Calculated properties

RPBE//rev-vdW-DF2 run on the reaction CH3CH2I* → CH3CHI* + H* on Ru(0001) precovered with 1.3 dmpd per nm², 1.59 nm² cell, dmpd: 2,4-dimethylpentadienyl (remark: any barrier to entering the layer is left out; only an estimate, as no saddle converged; further bonds break past the saddle) finished: energy of the transition state relative to the gas-phase reactant = 0.93 eV
r2SCAN run on a Ge dangling bond (backed by two Ge and one Si) near the interface of SiO2 on relaxed Si0.25Ge0.75(001), 0.5 Å into the Si0.25Ge0.75 from interface 2, total charge 0, reaction: Ge• + HCl → Ge-Cl + H (remark: one path at one site in one model; not checked against measurements) finished: reaction energy from separated reactants to separated products = 1.15 eV
HSE06 on r²SCAN geometries run on amorphous phase of In-Ga-Zn-O with 5:1:3 cation stoichiometry, In atom (neighbours O at 2.14, 2.14, 2.14, 2.26, 2.33 and 2.45 Å; nearest metal Zn at 3.06 Å; 2.08 Å from the defect) at an O vacancy (charge +2; the missing O was bonded to 2 In and 2 Zn; nearest metals In at 2.1 Å, Zn at 2.4 Å, In at 2.5 Å, Zn at 2.7 Å and Zn at 2.9 Å) (remark: such values missed their lab check, which had only other elements; a learned potential made the glass; includes a lasting rearrangement of the glass) finished: quadrupole coupling C_Q of ¹¹⁵In = -236 MHz, field-gradient asymmetry η = 0.61
HISS run on Si3≡C• center with its central C replaced by Al near the polar-face 4H-SiC/SiO2 interface, interface 2 (SiO2 on the carbon face, (000-1), of 4H-SiC), 0.9 Å into the 4H-SiC (remark: one site in one model; includes a wider rearrangement of the stack; its depth differs with its charge; the same calculation in HSE06 missed its lab check) finished: transition level above valence band of 4H-SiC (+4/+2) = 0.95 eV, transition level above valence band of 4H-SiC (+2/+1) = 1.73 eV, transition level above valence band of 4H-SiC (+1/0) = 1.67 eV
RPBE//r²SCAN+rVV10 run on AlN(10-10) slab whose top Al atoms each carry one NH2 and whose top N atoms each carry one H, reaction N-H* + BCl3 → N-BCl2* + HCl (first ligand exchange), cell area 0.93 nm² (remark: r2SCAN+rVV10 missed its lab check on barriers; the path ends above the lowest product, and the step's own rise may be far lower) finished: overall barrier (largest rise from any state to a later one, desorption included) = 0.47 eV
PBEsol on HSE06 geometries run on amorphous ZrO2/amorphous SiO2 heterostructure, interstitial H (charge +1; 4.6 Å into the amorphous ZrO2 from the interface; nearest its centre are H at 0.0 Å, O at 1.0 Å and O at 2.2 Å) in a stack (remark: atoms' shifts narrowly missed their lab check; one small model of the interface) finished: initial-state O 1s binding-energy shift caused by the defect (one atom 3.5 Å from the defect's centre) = 0.26 eV
r2SCAN run on a-InGaO (In:Ga = 1:5), O atom (bonded to 2 In and 2 Ga; 3.31 Å from the defect) at an O vacancy holding one H (charge -1; as H on metal; the missing O was bonded to 1 In and 2 Ga; nearest metals Ga at 1.6 Å, In at 1.7 Å, Ga at 2.2 Å, Ga at 3.3 Å and In at 3.4 Å) (remark: such values missed their lab check; a learned potential made the glass; metals trap two of the electrons, and in HSE06 such forms are almost never as stable as charge +1; includes a lasting rearrangement of the glass) finished: quadrupole coupling C_Q of ¹⁷O = 1.69 MHz, field-gradient asymmetry η = 0.69
ωB97M-V/SMD//B3LYP-D4 with 12 explicit outer waters plus a DLPNO-CCSD(T) correction found without them run on the aqueous equilibrium [WO4]²⁻ + C4H6O5 ⇌ [WO2(C4H3O5)(OH)]²⁻ + H2O, ligand, in any protonation state: L-malate (remark: not checked against measurements, and ωB97M-V/SMD's mean absolute error on binding constants is 2.5 log units) finished: log10 of the equilibrium constant at 25 °C = 6.6
HSE06 run on h-BN (P63/mmc), vacancy of B, net spin 1 μB at charge 0 and 2 μB at charge -1 (remark: may be a broken-symmetry spin state; such barriers missed their lab check, and real ones can be far lower) finished: classical capture barrier from the configuration-coordinate curves (hole capture at charge -1) = 0.83 eV, Marcus capture barrier (hole capture at charge -1) = 0.75 eV
PBEsol on HSE06 geometries run on ordered Hf0.5Zr0.5O2 (Pc), Cr_{Hf}, polar orthorhombic phase, Hf and Zr in alternate (001) planes, charge -2, spin 2, about C1 symmetry, nucleus: Zr with 7 O at 2.05 to 2.24 Å, 3.39 Å from the atom with the most spin (remark: not checked against measurements) finished: quadrupole coupling eQVzz/h of ⁹¹Zr = -20.8 MHz
rev-vdW-DF2 run on subsurface interstitial N under the Si/Ti-terminated C54-TiSi2(131) surface, axes a < b < c, the most weakly bound atom of an adsorbed layer of 5.4 N atoms/nm² (4 per cell), with the others left on the surface, most stable site up to 2.15 Å deep (remark: metastable, as a structure with a displaced host atom lies lower) finished: height of N above the clean surface's top atoms = -1.40 Å, distance from N to the nearest Si = 1.77 Å, distance from N to the nearest Ti = 2.00 Å, distance from N to the nearest other N of the layer = 2.88 Å, Bader charge of N = -2.05 e
HSE06 run on ordered Ga0.125Al0.875N (Cm), Ir_{Al}, chemically ordered alloy, 4b site, 4 N neighbors, mean bond length 1.89 Å (remark: spin-orbit coupling matters here, and is left out; less sure for a partly filled d or f shell; a charge may not be stable; the host's gap may be too narrow) finished: transition level above valence band (-2/-3) = 4.93 eV, transition level below conduction band (-2/-3) = 0.29 eV
r²SCAN with HSE06 band edges run on ordered In0.5Al0.5P (P-4m2), Mn_{Al}, atoms exchanged with reservoirs of the pure elements (remark: not checked against measurements) finished: formation energy with Fermi level in mid gap = 0.83 eV, most stable charge with Fermi level in mid gap = -1 e
rev-vdW-DF2 run on AlI* on Al-terminated D0₂₃ (tI16) ZrAl3(110) finished: zero-point energy change on adsorption = 0.04 eV, net Bader charge on the adsorbate = -0.23 e, work function change on adsorption (one adsorbate per 1.47 nm²) = 0.24 eV, highest harmonic wavenumber of the adsorbate = 374 cm-1
rev-vdW-DF2 run on bond scission in CoH(PF3)4* yielding Co(PF3)4* + H* on Si-terminated CoSi2(111) after adsorption of an additional 6.1 Si atoms nm⁻², supercell area of 1.49 nm² (remark: this method missed its lab check on clean surfaces' barriers; the barrier may be too low, as DFT didn't follow the whole path; the clean surface's cell may differ in width) finished: energy of the transition state less that on the clean surface, both relative to the gas = -0.58 eV
ωB97M-V/C-PCM//B3LYP-D4 run on cleavage of the Si–O bond in Si(CH3)(OH)2-OSiH3, a molecular model of low-k organosilicate glass, by aqueous HF, 6 added explicit waters, c(etchant) = 1 mol/L, associative path instead of the lowest path located (remark: this method missed its lab check) finished: Gibbs energy barrier at 25 °C (largest rise from the reactants or any minimum reached first) = 68.0 kJ/mol
r2SCAN run on Zn_Ti substitutional defect in amorphous Ti42Si8N50, average over sites (remark: not checked against measurements; a learned potential made the glass) finished: substitution energy (against bulk Zn and bulk Ti) = 2.65 eV
r²SCAN+rVV10 run on hydroxylated α-cristobalite SiO2(101) (single silanols, 4.9 OH/nm²), band of the rock of CH3 bonded to N (mixed with the antisymmetric N-C stretch of CH3 bonded to N; the 3rd highest in wavenumber of 3 such; 6 modes per cell) at the reacting site after the step Ge-O-H* + Hf(NMe2)4 → Ge-O-Hf(NMe2)3* + HNMe2 (earlier: GeCl4 binds at O-H and loses Cl as HCl, then H2O replaces the grafted group's Cl with OH, releasing HCl (three times)), 1.6 nm² surface cell (remark: not checked against measurements; the product may have lower forms) finished: infrared intensity (per cell, field normal to the surface) = 2.2 km/mol
r2SCAN run on amorphous In-Ga-Zn oxide (In:Ga:Zn = 2:1:1), O atom (bonded to 3 In and 1 Ga; 2.51 Å from the defect) at an O vacancy (charge +2; the missing O was bonded to 1 In, 2 Ga and 1 Zn; nearest metals In at 1.9 Å, Ga at 2.2 Å, Zn at 2.2 Å, Ga at 2.3 Å and Zn at 2.9 Å) (remark: not checked against measurements; a learned potential made the glass; without the cell's charged background, about 0.2 eV higher per unit of positive charge; with the core hole its sign may differ) finished: initial-state O 1s binding-energy shift (relative to its element's mean in the defect-free film) = 0.69 eV, initial-state O 1s binding-energy shift (relative to the same atom without the defect) = 0.42 eV
HSE06 on r²SCAN geometries run on amorphous In-Ga-Zn oxide (In:Ga:Zn = 5:1:6), In atom (bonded to 5 O and 1 H; to 6 O without the defect; 1.84 Å from the defect) at an O vacancy with one H 2.7 Å away (charge -1; as H on metal; the missing O was bonded to 1 In and 3 Zn; the metals nearest to the vacant site are Zn at 1.6 Å, Zn at 1.8 Å, In at 2.0 Å, Zn at 2.2 Å and Zn at 3.1 Å) (remark: such values missed their lab check, which had only other elements; a learned potential made the glass; it may ionize in a larger cell; metals trap two of the electrons, and in HSE06 such forms are almost never as stable as charge +1) finished: quadrupole coupling C_Q of ¹¹⁵In = 119 MHz
HSE06 (partly with r²SCAN force constants) + T-matrix and Boltzmann transport run on 4H-silicon carbide (P6_3mc), Na_{C}, 4H, Na on the C(h) site, off-center (interstitial–vacancy-like), q = +2, 1 unpaired electron, no free-carrier scattering, direction-averaged (remark: the same calculation in r2SCAN missed its lab check on dopants that give free carriers; the defect's scattering is probably a little low; leaves out scattering by the defect's spin or reorientation; may not be converged in the phonon mesh; rough, as it's largely extrapolated to long waves; from a small supercell, whose images affect the defect strongly; rough, as a distortion around the defect is nearly unstable) finished: lattice thermal conductivity at 300 K (1e21 defects/cm³) = 46.4 W/(m K)
r²SCAN on HSE06 geometries run on baddeleyite (zirconium dioxide), Mg_{Zr}–Cl_{O} pair, charge -2, spin 1/2, on the O site with 3 Zr at a mean 2.09 Å, about C1 symmetry, nucleus: Zr with 7 O at 2.05 to 2.29 Å, 3.29 Å from the atom with the most spin (remark: not checked against measurements) finished: quadrupole coupling eQVzz/h of ⁹¹Zr = -21.0 MHz
RPBE//rev-vdW-DF2 run on surface reaction CH3CHCH_ads → CH2CHCH_ads + H_ads on single-crystal Ir(100) (remark: not checked against measurements) finished: reaction energy (each species adsorbed separately) = -0.39 eV
r²SCAN ΔSCF on r²SCAN+rVV10 geometries run on hydroxylated (001) face of monoclinic-phase HfO2 bearing 7.6 bridging OH groups per square nanometer, Xe atom (no bond to the surface) of reacted XeF2 (split into Xe (with no bond to the surface) and 2 × F (on Hf)), surface concentration Γ = 0.95 nm⁻² (remark: its lab check passed, but had no case like this; other products may be lower) finished: core-level Xe 3d5/2 binding energy (from the vacuum level of the adsorbate-free surface, calibrated to one measured line) = 675.33 eV